Simulation summary

[r2SCAN+U] Cs4CoTiO6 [C2/m]: net magnetization = 0.00 μ_B/atom
[r2SCAN] LiPaO3 [R-3c]: net magnetization = 0.00 μ_B/atom
[r2SCAN] rhombohedral Li2Zr2N3 [R-3m]: net magnetization = 0.00 μ_B/atom
[r2SCAN] Y3Si6N11 [P4bm]: net magnetization = 0.00 μ_B/atom
[r2SCAN] trigonal Pt2Ga2Ge [P-3m1]: net magnetization = 0.00 μ_B/atom
[r2SCAN] rhombohedral CaHgO2 [R-3m]: net magnetization = 0.00 μ_B/atom
[r2SCAN] rhombohedral CdAl2O4 [R-3]: net magnetization = 0.00 μ_B/atom
[r2SCAN+rVV10] trigonal Hg3Mo8Se16 [P-3m1]: net magnetization = 0.00 μ_B/atom
[r2SCAN] KNa3CaFe3(PO4)4 [Pm]: net magnetization = 0.14 μ_B/atom
[PBEsol] orthorhombic Be12SiB6 [Pmm2]: net magnetization = 0.00 μ_B/atom
[PBEsol] orthorhombic TlPt3O6 [Cmmm]: net magnetization = 0.00 μ_B/atom
[r2SCAN] BaSr2Ca2Ge2N6 [C2/m]: net magnetization = 0.00 μ_B/atom
[r2SCAN] orthorhombic GaVO4 [Cmcm]: net magnetization = 0.00 μ_B/atom
[HSE06] hexagonal V2O5 [P6/mmm]: net magnetization = 0.00 μ_B/atom
[HSE06] rhombohedral ordered PbSe0.5S0.5 [R-3m]: net magnetization = 0.00 μ_B/atom
[r2SCAN+rVV10] Li4BaSe3 [R-3m]: net magnetization = 0.00 μ_B/atom
[r2SCAN] rhombohedral MgZrO3 [R3c]: net magnetization = 0.00 μ_B/atom
[r2SCAN] orthorhombic Ba6Gd2Te3O18 [Immm] (remark: the magnetic order is undecided): net magnetization = 0.00 μ_B/atom
[r2SCAN+U] monoclinic Ti3V2O11 [C2]: net magnetization = 0.00 μ_B/atom
[r2SCAN] rhombohedral Zr3NbN4 [R-3m]: net magnetization = 0.00 μ_B/atom
[r2SCAN] cubic CuAl2S4 [Fd-3m] (remark: the magnetic order is undecided): net magnetization = 0.00 μ_B/atom
[r2SCAN+U] tetragonal CuReO4 [I-4]: net magnetization = 0.00 μ_B/atom
[r2SCAN] orthorhombic KNa2Pb3Mg3In3Se12 [Imma]: net magnetization = 0.00 μ_B/atom
[r2SCAN+rVV10] rhombohedral Bi2RuTe4 [R-3m]: net magnetization = 0.00 μ_B/atom